{"compound": "As-site-doped GaAs (F-43m) with 8.1×10²⁰ C atoms per cm³ (3.7% of that sublattice)", "system": "periodic charge-neutral doping, pristine r2SCAN lattice constants, SOC not included", "method": "LAK on r²SCAN geometries", "remark": "not checked against measurements", "E_V(doped) − E_V(undoped) with the host cores aligned [eV]": 0.039, "unfolded weight at the valence band edge E_v [%]": 98, "C character of the VBM [%]": 1.9, "doping-induced conduction band edge shift (aligned at the host cores) [eV]": -0.257, "CBM spectral weight [%]": 69, "C contribution to the conduction band minimum [%]": 6.5}
{"compound": "amorphous InGaZnO4 of low density (4.75 g/cm³)", "system": "O atom (neighbours Ga at 1.83 Å (which has 4 O), Zn at 1.98 Å (4 O), In at 2.18 Å (3 O); 3.72 Å from the defect) at an O vacancy (charge 0; the missing O was bonded to 3 In; nearest metals In at 1.9 Å, In at 2.0 Å, In at 3.0 Å, Zn at 3.3 Å and In at 3.6 Å), 1 eV broadening, energy scale calibrated to ZnO's measured peak", "method": "LAK with a full core hole on r²SCAN geometries", "remark": "not checked against measurements; a learned potential made the glass", "absolute height of the 1st of 2 peaks in the oxygen K-edge absorption spectrum [Mb]": 0.97, "O K-edge absorption cross section at the 2nd of 2 peaks [Mb]": 0.49}
{"compound": "O at the symmetric [1-100] tilt grain boundary with (11-23) boundary plane in hcp Ru", "system": "solute coverage of one atom per 0.83 nm²", "method": "r2SCAN", "remark": "not checked against measurements; the host has moments that may be an artifact", "interstitial-solute surface segregation energy, bulk Ru reference, as-cleaved solute position (negative for favorable segregation) [eV]": -4.27}
{"compound": "amorphous SiO2 with 4.1 OH per 100 Å² of surface", "system": "reaction C2H2N3* + H2O → triazole + OH* at a full inhibitor layer of 1,2,4-triazole (bound by triazole + OH* → C2H2N3* + H2O; 3.4 per nm²), surface cell area 1.45 nm², p = 10 Pa", "method": "transition-state theory on ωB97M-V//r²SCAN+rVV10", "remark": "r2SCAN+rVV10 missed its lab check on layers' densities and losses; one patch of a glass that a learned potential made; the loss may only thin the layer; the slab has a lower form", "log10 of the site-normalised net rate (s⁻¹) at 150 °C, parallel reactions not considered": 2.9, "log10 of the site-normalised net rate (s⁻¹) at 250 °C, parallel reactions not considered": 2.4, "log10 of the site-normalised net rate (s⁻¹) at 350 °C, parallel reactions not considered": 2.1, "log10 of the site-normalised net rate (s⁻¹) at 450 °C, parallel reactions not considered": 1.9}
{"compound": "amorphous 1:3:6 indium-gallium-zinc oxide", "system": "11 O atoms (those within 4 Å of the defect) at interstitial H (charge -1; as H on metal; nearest metals Ga at 1.6 Å, Zn at 1.9 Å, Ga at 2.5 Å, Zn at 3.2 Å and Zn at 3.5 Å)", "method": "r2SCAN", "remark": "not checked against measurements; a learned potential made the glass; usually not the lowest form at this charge; without the cell's charged background, about 0.2 eV higher per unit of positive charge", "mean O 1s binding energy shift in the initial-state approximation, relative to the same atoms without the defect [eV]": -0.28}
{"compound": "diamond cubic Si", "space_group": "Fd-3m", "system": "Ga on Si's site next to Sn on Si's site, charge 0, spin 1/2, about C3v symmetry, nucleus: Ga with 3 Si at 2.36 to 2.37 Å and 1 Sn at 2.66 Å, part of the defect, 2.66 Å from the atom with the most spin", "method": "r²SCAN on HSE06 geometries", "remark": "probably depends on the cell's size", "Voronoi spin population of the atom [electrons]": 0.105}
{"compound": "gas-phase oxidative addition MoCp(CO)(NO) + CH3OH → MoH(CH3O)Cp(CO)(NO)", "method": "PW6B95-D3(BJ)//ωB97X-D3(BJ) (ωB97X-V for some structures)", "remark": "the same calculation in ωB97M-V missed its lab check on transition metals' reaction enthalpies", "enthalpy change from reactants to products at 298 K [kJ/mol]": -78.5}
{"compound": "cubic GaAs (gallium arsenide)", "space_group": "#216", "system": "Si_Ga at the (111) intrinsic stacking fault, charge state +1", "method": "HSE06 on r²SCAN geometries (VASP)", "remark": "not checked against measurements; uncertain by about 0.005 eV from the potential step across the fault", "dopant segregation energy at the site closest to the fault plane, taken from the side of the polar fault with the lower dopant energy, negative values meaning segregation is favored [eV]": -0.004, "minimum segregation energy over sites near the planar fault, for the side of the polar fault on which the defect has the lower energy, negative if bound to the fault [eV]": -0.013}
{"compound": "bare InP(110)", "system": "C atom (bonded to 2 H, C and S) of intact adsorbed EtSH, coverage 0.68 per nm²", "method": "r²SCAN ΔSCF on r²SCAN+rVV10 geometries", "remark": "not checked against measurements", "core-level C 1s binding-energy shift (relative to C bonded to 2 H, C and S in gaseous EtSH) [eV]": -0.78, "initial-state part of the C 1s shift (relative to C bonded to 2 H, C and S in gaseous EtSH) [eV]": 1.03, "final-state (screening) part of the C 1s shift (relative to C bonded to 2 H, C and S in gaseous EtSH) [eV]": -1.81}
{"compound": "V_O defect in amorphous Ga-Zn oxide, Ga/Zn = 2/1", "method": "HSE06", "remark": "a learned potential made the glass; not checked against measurements; the RPA puts such levels lower in energy", "standard deviation over samples of the +2/0 occupancy level, each charge at its most stable site [eV]": 0.22}
{"compound": "gas-phase dissociative ionization e⁻ + SiH2(tBu) → SiH(tBu) + H⁺ + 2 e⁻", "method": "CCSD(T)//ωB97X-D3(BJ)", "remark": "not checked against measurements", "thermodynamic threshold (T = 0 K) [eV]": 16.50}
{"compound": "gas-phase reaction H2 → 2 H", "method": "a collision-limit estimate on r²SCAN-D4//PBE0-D3(BJ) with Lindemann falloff", "remark": "not checked against measurements", "log10 of the upper limit to the rate constant in s⁻¹ at 300 °C in 100 Pa of N2": -31.3}
{"compound": "the gas-phase dissociative ionization e⁻ + TaCl4I → TaCl4⁺ + I + 2 e⁻", "method": "B2GP-PLYP-D3(BJ)//ωB97X-D3(BJ)", "remark": "not checked against measurements", "thermodynamic threshold (T = 0 K) [eV]": 9.43}
{"compound": "fluorinated wurtzite ZnO(10-10), with 11.9 F per nm²", "system": "reaction Zn(NH2)* + F* → Zn vacancy + ZnF(NH2)(g) at a top Zn atom (originally bonded to 4 F and 1 O), 1.34 nm² cell", "method": "rev-vdW-DF2//r²SCAN+rVV10", "remark": "not checked against measurements; the surface is metastable, as it has a lower form", "etch product desorption energy [eV]": 2.75}
{"compound": "gaseous GaBrI", "system": "name: bromoiodogallium", "method": "ωB97M-V//ωB97X-D3(BJ)", "I 5p contribution to the orbital occupied by the extra electron at the optimized anion geometry [%]": 34, "Ga 4s contribution to the orbital occupied by the extra electron at the optimized anion geometry [%]": 32, "Br 4p contribution to the orbital occupied by the extra electron at the optimized anion geometry [%]": 18, "Ga 4p contribution to the orbital occupied by the extra electron at the optimized anion geometry [%]": 13, "RMS radius of the excess-electron orbital in the relaxed anion [Å]": 2.4}
{"compound": "otherwise H-covered Ge(001)-2×1", "system": "reaction SnH3* → SnH* + H2(g) (elimination from an adsorbed fragment; the group's H leaves with one of its own H atoms) at the two atoms of one dimer (Ge-SnH3 and Ge-H), 2.56 nm² cell", "method": "transition-state theory on rev-vdW-DF2//r²SCAN+rVV10", "remark": "not checked against measurements; a higher saddle may lie on the way; a lower path may exist; the surface rearranged as it relaxed", "decadic logarithm of the kinetic constant for passing over the barrier, k in s⁻¹, at 300 °C": 2.8, "decadic logarithm of the kinetic constant for passing over the barrier, k in s⁻¹, at 400 °C": 4.3, "decadic logarithm of the kinetic constant for passing over the barrier, k in s⁻¹, at 500 °C": 5.4}